First-principles data

r2SCAN+rVV10 predicts that a shorted capacitor of wurtzite Al0.67Sc0.33N (0001) on Ti-ended TiN(111) and under Al(111) (8 cation planes thick, ordered alloy with zigzag chains of the rarer cation, rock-salt TiN and fcc Al strained to fit the film, abrupt single-domain model) (remark: not checked against measurements) has a lower principal strain of the bottom electrode to fit the film (positive if tensile) of -5.6 %, a higher principal strain of the bottom electrode to fit the film (positive if tensile) of -5.1 %, a lower principal strain of the top electrode to fit the film (positive if tensile) of 0.0 % and a higher principal strain of the top electrode to fit the film (positive if tensile) of 0.5 %.

r2SCAN+rVV10 gives a shorted capacitor of polar (Pca21) Hf0.5Zr0.5O2 (001) on Ti-ended TiN(111) and under W(110) (8 cation planes thick, ordered alloy, rock-salt TiN and bcc W strained to fit the film, abrupt single-domain model, polarization counted from cubic fluorite) (remark: not checked against measurements) a lower principal strain of the bottom electrode to fit the film (positive if tensile) of 1.2 %, a higher principal strain of the bottom electrode to fit the film (positive if tensile) of 1.4 %, a lower principal strain of the top electrode to fit the film (positive if tensile) of 0.3 % and a higher principal strain of the top electrode to fit the film (positive if tensile) of 2.1 %.